Simulation summary

WPt2 (space group Immm), (010) surface, 9.9 Å film by LDA => work function Φ 5.5 eV
ScCr6Ge6 (space group P6/mmm, hexagonal), (10-11) surface, 3.8 Å thick film by HISS => work function Φ 4.8 eV
CaMgAuIn (space group C2/m), (110) surface, 12.4 Å film by rMS-RPBEl => work function Φ 3.7 eV
Pd3CuZn (space group Cmcm), (001) surface, 4.0 Å film by GGA-PBEsol => work function Φ 5.1 eV